Calculated properties

With PET-OMAD-S (machine-learned potential), we obtain for the (1 0 0) face of RuIr₄ (I4/m, #87) (9.0 Å thick film) a surface energy σ of 3.5 J/m^2.
With PBEsol, we obtain for the (001) surface of Ta5Ru6Cu (Immm) (19.7 Å film) a surface energy σ of 2.7 J/m^2.
With r²SCAN, we obtain for the (11-20) surface of AgRu (R-3m) (8.1 Å film) a surface energy σ of 1.6 J/m^2.
With SevenNet-l3i5 (machine-learned potential), we obtain for the (0 0 1) face of ullmannite-type IrSbSe (9.3 Å thick film) a surface energy σ of 0.7 J/m^2.
Calculations on the (0 1 0) face of BaO₃ (Aea2, #41) (10.7 Å thick film) with r²SCAN+D3(BJ) yield a surface energy σ of 0.5 J/m^2.
With LDA, we obtain for the (1 0 0) face of Ni₃Al₂ (Fdd2, #43) (6.3 Å thick film) (remark: doubtful: it includes the strain energy of another functional's geometry) a surface energy σ of 2.3 J/m^2.
With HSE06, we obtain for the (101̄0) face of Ti₃Cu₄Si₂ (P6̄2m, #189) (15.7 Å thick film) (remark: doubtful: it includes the strain energy of another functional's geometry) a surface energy σ of 2.4 J/m^2.
With WC, we obtain for the (101) surface of Sc5Ru4Au (P4/mmm) (9.4 Å film) (remark: doubtful: it includes the strain energy of another functional's geometry) a surface energy σ of 2.3 J/m^2.
Calculations on the (101̄0) face of UCoAl (P6̄2m, #189) (11.2 Å thick film) with SevenNet-l3i5 (machine-learned potential) yield a surface energy σ of 1.5 J/m^2.
Calculations on the (0 0 1) face of Ta₄In (I4/m, #87) (3.5 Å thick film) with WC (remark: doubtful: it includes the strain energy of another functional's geometry) yield a surface energy σ of 2.3 J/m^2.
Calculations on the (112̄0) face of Zr₃NbC₂N₂ (R3̄m, #166) (6.4 Å thick film) with r²SCAN yield a surface energy σ of 3.1 J/m^2.
Calculations on the (112̄0) face of Ru₂CoNi₃ (P3m1, #156) (7.8 Å thick film) with r²SCAN (remark: doubtful: it includes the strain energy of another functional's geometry) yield a surface energy σ of 2.5 J/m^2.
Calculations on the (112̄0) face of HgZn₄S₃Te₂ (R3m, #160) (4.1 Å thick film) with PBEsol+D3(BJ) yield a surface energy σ of 0.5 J/m^2.
Calculations on the (100) surface of ScPt2Zn (I-4m2) (7.6 Å film) with r²SCAN+rVV10 (remark: doubtful: it includes the strain energy of another functional's geometry) yield a surface energy σ of 2.1 J/m^2.
Calculations on the (1 0 0) face of α-YSF (P4/nmm, #129) (3.7 Å thick film) with HSE06 yield a surface energy σ of 0.4 J/m^2.
With EAM (force field), we obtain for the (1 1 0) face of MoPtPd (Imm2, #44) (11.2 Å thick film) a surface energy σ of 1.8 J/m^2.
Calculations on the (1 0 0) face of Zr₄PtCu (I422, #97) (6.6 Å thick film) with r²SCAN yield a surface energy σ of 1.9 J/m^2.
Calculations on the (1 0 0) face of Na₅InO₄ (Pmmn, #59) (11.0 Å thick film) with PBEsol+D3(BJ) (remark: doubtful: it includes the strain energy of another functional's geometry) yield a surface energy σ of 1.2 J/m^2.
Calculations on the (112̄0) face of Cd₂ZnS₂Te (P3m1, #156) (4.1 Å thick film) with r²SCAN yield a surface energy σ of 0.2 J/m^2.
With PBEsol, we obtain for the (1 0 0) face of Ag₂HgSI₂ (Cmc2₁, #36) (6.8 Å thick film) a surface energy σ of 0.1 J/m^2.
With HISS, we obtain for the (1 0 0) face of MgLa₂Y (C2/m, #12) (13.1 Å thick film) (remark: doubtful: it includes the strain energy of another functional's geometry) a surface energy σ of 0.8 J/m^2.
With r²SCAN+SOC, we obtain for the (0 1 0) face of BaCuBiSe₃ (P2₁/m, #11) (6.2 Å thick film) (remark: doubtful: it includes the strain energy of another functional's geometry) a surface energy σ of 0.5 J/m^2.
Calculations on the (0 0 1) face of ScHfAg (Pnma, #62) (18.1 Å thick film) with r²SCAN+SOC yield a surface energy σ of 2.2 J/m^2.
Calculations on the (110) surface of Ru2CuAl3 (P4/mmm) (8.6 Å film) with HSE06 (remark: doubtful: it includes the strain energy of another functional's geometry) yield a surface energy σ of 2.1 J/m^2.